Calculated properties

Formula & Space group & Theory & Formation energy from the elements [eV per atom] & experimental value \\
\hline
BiSbO3 & Pnma & r2SCAN+D4 & -1.4 & - \\
orthorhombic thallium vanadium oxide Tl2VO3 & Pnma & r2SCAN+U & -1.7 & - \\
cubic Ge4Re3Te3 & Im-3m & r2SCAN+rVV10 & 0.1 & - \\
monoclinic calcium nickel scandium oxide Ca3Ni8ScO16 & Pm & DFT-r2SCAN & -1.8 & - \\
monoclinic aluminum oxide Al2O3 & C2/m & DFT-r2SCAN & -3.2 & Al2O3 (α, R-3c): formation enthalpy -1675.7 kJ/mol \\
trigonal Sb2Se & P-3m1 & rev-vdW-DF2 & -0.1 & - \\
cubic Cs4B6Sb11 & F23 & DFT-HSE06 & -0.2 & - \\
trigonal niobium iodide Nb3I8 & P3m1 & r2SCAN+D4 & -0.7 & - \\
hexagonal intermetallic TlBi & P6_3/mmc & DFT (LDA) & 0.0 & - \\
trigonal potassium tantalum molybdenum oxide KTaMoO6 & P3 & DFT-r2SCAN & -2.5 & - \\
tetragonal PbTeO3 & P4_1 & DFT-r2SCAN & -1.2 & - \\
tetragonal lanthanum cobalt nitride LaCoN2 & I-42d & DFT-r2SCAN & -0.6 & - \\